Computed values

Compound & Space group & Functional & Average volume per atom [Å³/atom] \\
\hline
Ti4CoAg intermetallic & P4/mmm & r2SCAN & 15.8 \\
calcium yttrium tungsten oxide Ca2YWO6 & P21/c & r2SCAN+U & 13.0 \\
sodium cerium plutonium sulfide Na3Ce2PuS6 & C2/m & r2SCAN & 24.6 \\
TiTa4Mo5 intermetallic & P4/mmm & r2SCAN & 16.4 \\
YCuF5 & C2/c & r2SCAN+U & 14.4 \\
Zr6RuPd intermetallic & I4/mmm & r2SCAN & 20.4 \\
Fr4HfSe4 & I-42m & r2SCAN+rVV10 & 43.7 \\
Pu2ONBr & C2/m & r2SCAN & 20.6 \\